LDA gives NbSi (space group Cmmm) an average volume per atom of 15.1 Å³ per atom.
PBE+D3(BJ) predicts that S2Se4Sn3 (space group R3, #146) has a lattice constant a of 6.550 Å, a length of lattice vector c of 17.85 Å, a mass density of 5.527 g/cm3, a mean nearest-neighbour distance of 2.654 Å, a shortest bond length from S to its first coordination sphere of 2.611 Å and a longest S–X distance (X = first-shell neighbor) of 2.614 Å.